DFT results

GGA-PBEsol gives cubic BAs (space group No. 216) (+4.5% uniaxial strain parallel to [111]) a bulk modulus of 119 GPa. When unstrained BAs (cubic, F-43m) is measured, the bulk modulus is 142 GPa (single crystal). GGA-PBEsol predicts that Al2GaP2Sb (space group No. 156) (remark: without LO-TO splitting) has a top optical phonon of 412 cm⁻¹.